amorphous InGaZnO4, In atom (neighbours O at 2.11, 2.11, 2.13, 2.14 and 2.14 Å; nearest metal Ga at 2.98 Å; 2.37 Å from the defect) at an O vacancy (charge +1; the missing O was bonded to 3 In and 1 Zn; nearest metals In at 2.1 Å, In at 2.3 Å, In at 2.4 Å, Zn at 2.4 Å and Zn at 3.0 Å) by HSE06 on r²SCAN geometries (remark: not checked against measurements; a learned potential made the glass; it may ionize in a larger cell; this method's Ga and In couplings were 30 to 70% too small in two measured radicals; the isotropic part lacks core polarization; this form is never the stable one in HSE06) -> isotropic ¹¹⁵In HFCC 287 MHz, A_min(¹¹⁵In) (hyperfine principal value of smallest magnitude) 275 MHz, principal ¹¹⁵In hyperfine coupling constant of intermediate magnitude 276 MHz, ¹¹⁵In hyperfine interaction along the principal axis of strongest coupling 310 MHz